Hf-site W in polar orthorhombic HfO$_2$ (Pca2$_1$, No. 29) (total spin moment of 0 μB in the +2 charge state and 1 μB in the +1 charge state) was studied in HISS (remark: such values missed their lab check), where its relaxation energy (charge +2, from the geometry of charge +1) equals 1.05 eV, its Huang Rhys factor (charge +2, from the geometry of charge +1) equals 22, its effective phonon energy (charge +2, along the +2/+1 configuration coordinate) equals 40 meV, its relaxation energy (charge +1, from the geometry of charge +2) equals 1.07 eV, its Huang Rhys factor (charge +1, from the geometry of charge +2) equals 23 and its effective phonon energy (charge +1, along the +2/+1 configuration coordinate) equals 39 meV. Si-site C neighboring Si-site Ge in alpha-quartz O$_2$Si (P3$_2$21, No. 154) (total spin moment of 0 μB in the 0 charge state and 1 μB in the -1 charge state) was studied in HISS (remark: one charge is never the lowest (negative U); from an extrapolated curve; such values missed their lab check), where its relaxation energy (charge -1, from the geometry of charge 0) equals 2.81 eV. Al in an interstitial position in AsIn$_4$P$_3$ (P$\bar{4}$3m, No. 215) (alloy with ordered site occupancies) was studied in HSE06 (remark: a lower state may be missing; unreliable, as a larger cell changes the relaxation energy greatly; this method missed its lab check on levels), where its relaxation energy (hole capture at charge +2) equals 0.16 eV. Within r2SCAN, In-site Ru in c-In$_2$O$_3$ (6-fold O-coordinated In site, mean distance 2.18 Å, total magnetic moment 2 μB for q = +1 and 1 μB for q = 0) (remark: one charge would lose its carrier to a band; from an extrapolated curve; such values missed their lab check) is found to have a relaxation energy (charge 0, from the geometry of charge +1) of 0.51 eV and a Huang Rhys factor (charge 0, from the geometry of charge +1) of 9.8. Within r2SCAN, W-site Re in 2H-Se$_2$W (total spin moment of 0 μB in the +1 charge state and 1 μB in the 0 charge state) (remark: from an extrapolated curve; such values missed their lab check) is found to have a relaxation energy (charge 0, from the geometry of charge +1) of 0.14 eV and a Huang Rhys factor (charge 0, from the geometry of charge +1) of 11. A Ti monovacancy in tetragonal O$_3$SrTi (I4/mcm, No. 140) (total spin moment of 1 μB in the -3 charge state and 0 μB in the -4 charge state) was studied in HISS (remark: one charge is never the lowest (negative U); depends on the cell's size; may include a distortion of the host itself; from an extrapolated curve; such values missed their lab check), where its relaxation energy (charge -3, from the geometry of charge -4) equals 1.68 eV and its Huang Rhys factor (charge -3, from the geometry of charge -4) equals 47. Within DD-r²SCAN, Si-site Mg neighboring Si-site Mg in 4H-CSi (one Si(h) and one Si(k) site, total magnetic moment 2 μB in charge state 0 and 3 μB in charge state -1, metastable configuration for charge -1) (remark: the spin is unsure; may be a broken-symmetry spin state; such values missed their lab check) is found to have a relaxation energy (charge 0, from the geometry of charge -1) of 0.32 eV, a Huang Rhys factor (charge 0, from the geometry of charge -1) of 4.5, an effective phonon energy (charge 0, along the 0/-1 configuration coordinate) of 61 meV, a relaxation energy (charge -1, from the geometry of charge 0) of 0.35 eV, a Huang Rhys factor (charge -1, from the geometry of charge 0) of 4.7 and an effective phonon energy (charge -1, along the 0/-1 configuration coordinate) of 65 meV. The Al self-interstitial in AlN (total spin moment of 0 μB in the +1 charge state and 1 μB in the 0 charge state) was studied in HSE06 (remark: such values missed their lab check), where its relaxation energy (charge +1, from the geometry of charge 0) equals 0.97 eV, its Huang Rhys factor (charge +1, from the geometry of charge 0) equals 25, its effective phonon energy (charge +1, along the +1/0 configuration coordinate) equals 34 meV, its relaxation energy (charge 0, from the geometry of charge +1) equals 0.88 eV, its Huang Rhys factor (charge 0, from the geometry of charge +1) equals 20 and its effective phonon energy (charge 0, along the +1/0 configuration coordinate) equals 38 meV. Within HSE06, Al-site Mo in corundum (Al$_2$O$_3$) (total spin moment of 0 μB in the +3 charge state and 1 μB in the +2 charge state) (remark: such values missed their lab check) is found to have a relaxation energy (charge +3, from the geometry of charge +2) of 1.18 eV, a Huang Rhys factor (charge +3, from the geometry of charge +2) of 15, an effective phonon energy (charge +3, along the +3/+2 configuration coordinate) of 68 meV, a relaxation energy (charge +2, from the geometry of charge +3) of 1.22 eV, a Huang Rhys factor (charge +2, from the geometry of charge +3) of 16 and an effective phonon energy (charge +2, along the +3/+2 configuration coordinate) of 68 meV. Within HISS, O on N's site in Si2N2O (Cmc21) (net spin 1 μB at charge -2 and 0 μB at charge -3) (remark: one charge is never the lowest (negative U); such values missed their lab check) is found to have a relaxation energy (charge -2, from the geometry of charge -3) of 1.92 eV and a relaxation energy (charge -3, from the geometry of charge -2) of 1.39 eV. N on O's site next to a vacancy of Zn in wurtzite ZnO (P63mc) (net spin 1 μB at charge +2 and 2 μB at charge +1) was studied in r2SCAN (remark: one charge is never the lowest (negative U); the same atoms are lower as another defect; it has rearranged away from the named sites; from an extrapolated curve; such values missed their lab check), where its relaxation energy (charge +2, from the geometry of charge +1) equals 1.45 eV and its relaxation energy (charge +1, from the geometry of charge +2) equals 2.71 eV. Zn-site Mg neighboring O-site N in GaInO$_4$Zn (P2/m, No. 10) (with an ordered cation distribution, O site with local environment 2 Ga + 2 Zn, mean neighbour distance 2.03 Å, net spin moment 1 μB when the charge is +2 and 0 μB when it is +1, in a metastable geometry when it is +2) was studied in DD-r²SCAN (remark: one charge is never the lowest (negative U); the pair isn't bound at some charges; such values missed their lab check), where its relaxation energy (charge +2, from the geometry of charge +1) equals 1.49 eV, its Huang Rhys factor (charge +2, from the geometry of charge +1) equals 37, its effective phonon energy (charge +2, along the +2/+1 configuration coordinate) equals 37 meV, its relaxation energy (charge +1, from the geometry of charge +2) equals 1.62 eV, its Huang Rhys factor (charge +1, from the geometry of charge +2) equals 38 and its effective phonon energy (charge +1, along the +2/+1 configuration coordinate) equals 40 meV. N in an interstitial position in monoclinic O$_2$Zr (P2$_1$/c, No. 14) (total spin moment of 0 μB in the -1 charge state and 1 μB in the -2 charge state) was studied in HSE06 (remark: a lower electronic state was found; one charge is never the lowest (negative U); from an extrapolated curve; such values missed their lab check), where its relaxation energy (charge -2, from the geometry of charge -1) equals 2.90 eV. Hf-site Ga neighboring an O monovacancy in HfO$_4$Zr (Pc, No. 7) (O site, CN = 2 Hf + 1 Zr, ⟨d⟩ = 2.11 Å, M = 0 μB (q = -1) and 1 μB (q = -2)) was studied in HISS (remark: such values missed their lab check), where its relaxation energy (charge -1, from the geometry of charge -2) equals 0.97 eV, its Huang Rhys factor (charge -1, from the geometry of charge -2) equals 33, its effective phonon energy (charge -1, along the -1/-2 configuration coordinate) equals 24 meV, its relaxation energy (charge -2, from the geometry of charge -1) equals 0.95 eV, its Huang Rhys factor (charge -2, from the geometry of charge -1) equals 39 and its effective phonon energy (charge -2, along the -1/-2 configuration coordinate) equals 19 meV. O-site N in rutile GeO$_2$ (P4$_2$/mnm, No. 136) (total magnetic moment 1 μB for q = +2 and 0 μB for q = +1, metastable configuration at q = +2) was studied in HISS (remark: one charge is never the lowest (negative U); such values missed their lab check), where its relaxation energy (charge +2, from the geometry of charge +1) equals 1.95 eV, its Huang Rhys factor (charge +2, from the geometry of charge +1) equals 50, its effective phonon energy (charge +2, along the +2/+1 configuration coordinate) equals 35 meV, its relaxation energy (charge +1, from the geometry of charge +2) equals 2.28 eV, its Huang Rhys factor (charge +1, from the geometry of charge +2) equals 41 and its effective phonon energy (charge +1, along the +2/+1 configuration coordinate) equals 52 meV. Within HISS, O-site S neighboring a Ga monovacancy in monoclinic Ga$_2$O$_3$ (mean bond lengths 1.84 Å to the 4 O neighbours of the Ga site and 1.87 Å to the 3 Ga neighbours of the O site, net magnetization 1 μB at charge +2 and 0 μB at charge +1, metastable configuration of charge +1) (remark: it has rearranged away from the named sites; one charge is never the lowest (negative U); the same atoms are lower as another defect; such values missed their lab check) is found to have a relaxation energy (charge +2, from the geometry of charge +1) of 1.82 eV, a Huang Rhys factor (charge +2, from the geometry of charge +1) of 66, an effective phonon energy (charge +2, along the +2/+1 configuration coordinate) of 24 meV, a relaxation energy (charge +1, from the geometry of charge +2) of 1.66 eV, a Huang Rhys factor (charge +1, from the geometry of charge +2) of 52 and an effective phonon energy (charge +1, along the +2/+1 configuration coordinate) of 28 meV. Zn-site Cu in TeZn (total spin moment of 1 μB in the 0 charge state and 0 μB in the -1 charge state) was studied in HSE06 (remark: from an extrapolated curve; such values missed their lab check), where its relaxation energy (charge 0, from the geometry of charge -1) equals 0.08 eV and its Huang Rhys factor (charge 0, from the geometry of charge -1) equals 5.6. Within HSE06, Ga-site Be neighboring an As monovacancy in AsGa (total magnetic moment 0 μB for q = 0 and 1 μB for q = -1, metastable configuration at q = 0) (remark: one charge is never the lowest (negative U); such values missed their lab check) is found to have a relaxation energy (charge 0, from the geometry of charge -1) of 0.38 eV and a relaxation energy (charge -1, from the geometry of charge 0) of 0.49 eV. Pd on Ti's site in rutile TiO2 (P42/mnm) (net spin 0 μB at charge 0 and 1 μB at charge -1) was studied in HISS (remark: depends on the cell's size; such values missed their lab check), where its relaxation energy (charge 0, from the geometry of charge -1) equals 1.15 eV, its Huang Rhys factor (charge 0, from the geometry of charge -1) equals 16, its effective phonon energy (charge 0, along the 0/-1 configuration coordinate) equals 67 meV, its relaxation energy (charge -1, from the geometry of charge 0) equals 1.13 eV, its Huang Rhys factor (charge -1, from the geometry of charge 0) equals 16 and its effective phonon energy (charge -1, along the 0/-1 configuration coordinate) equals 65 meV. Y-site Cu in cubic O$_3$Y$_2$ (6-coordinate Y site, mean Y–O bond length 2.28 Å, spin-only moments 1 μB (charge +1) and 2 μB (charge 0), charge 0 in a higher-lying local minimum) was studied in HSE06 (remark: such values missed their lab check), where its relaxation energy (charge +1, from the geometry of charge 0) equals 1.11 eV, its Huang Rhys factor (charge +1, from the geometry of charge 0) equals 25, its effective phonon energy (charge +1, along the +1/0 configuration coordinate) equals 40 meV, its relaxation energy (charge 0, from the geometry of charge +1) equals 1.30 eV, its Huang Rhys factor (charge 0, from the geometry of charge +1) equals 29 and its effective phonon energy (charge 0, along the +1/0 configuration coordinate) equals 40 meV. The Ga self-interstitial in GaP (total spin moment of 0 μB in the +1 charge state and 1 μB in the 0 charge state) was studied in HISS (remark: one charge is never the lowest (negative U); from an extrapolated curve; such values missed their lab check), where its relaxation energy (charge 0, from the geometry of charge +1) equals 0.76 eV. Bi on Si's site next to Te on Si's site in diamond cubic Si (Fd-3m) (net spin 0 μB at charge +3 and 1 μB at charge +2) was studied in HISS (remark: one charge is never the lowest (negative U); the pair isn't bound at some charges; such values missed their lab check), where its relaxation energy (charge +3, from the geometry of charge +2) equals 0.23 eV, its Huang Rhys factor (charge +3, from the geometry of charge +2) equals 16, its effective phonon energy (charge +3, along the +3/+2 configuration coordinate) equals 15 meV, its relaxation energy (charge +2, from the geometry of charge +3) equals 0.16 eV, its Huang Rhys factor (charge +2, from the geometry of charge +3) equals 14 and its effective phonon energy (charge +2, along the +3/+2 configuration coordinate) equals 11 meV. Within DD-r²SCAN, a substitutional Cl dopant in C (Fd$\bar{3}$m, No. 227) (total spin moment of 3 μB in the 0 charge state and 2 μB in the -1 charge state) (remark: the spin is unsure; such values missed their lab check) is found to have a relaxation energy (charge 0, from the geometry of charge -1) of 0.44 eV, a Huang Rhys factor (charge 0, from the geometry of charge -1) of 8.0, an effective phonon energy (charge 0, along the 0/-1 configuration coordinate) of 56 meV, a relaxation energy (charge -1, from the geometry of charge 0) of 0.46 eV, a Huang Rhys factor (charge -1, from the geometry of charge 0) of 7.4 and an effective phonon energy (charge -1, along the 0/-1 configuration coordinate) of 62 meV. A substitutional Pd dopant in Ge (total spin moment of 0 μB in the 0 charge state and 1 μB in the -1 charge state) was studied in HISS (remark: the spin is unsure; such values missed their lab check), where its relaxation energy (charge 0, from the geometry of charge -1) equals 0.17 eV, its Huang Rhys factor (charge 0, from the geometry of charge -1) equals 17, its effective phonon energy (charge 0, along the 0/-1 configuration coordinate) equals 10 meV, its relaxation energy (charge -1, from the geometry of charge 0) equals 0.14 eV, its Huang Rhys factor (charge -1, from the geometry of charge 0) equals 18 and its effective phonon energy (charge -1, along the 0/-1 configuration coordinate) equals 8 meV.